We ran HSE06 on a defect pair of aluminum at a substitutional site and boron at a substitutional site in diamond cubic elemental silicon (space group Fd-3m, cubic) (charge -1, spin 1/2, about C3v symmetry, nucleus: Si with 4 Si at 2.36 to 2.37 Å, 6.11 Å from the atom with the most spin, mean of 3 alike) (remark: probably depends on the cell's size) and found that its N↑ − N↓ in the atom's Voronoi cell is 0.017 electrons, its s contribution to the site's PAW-sphere spin magnetisation is 0.001 electrons and its p contribution to the site's PAW-sphere spin magnetisation is 0.008 electrons.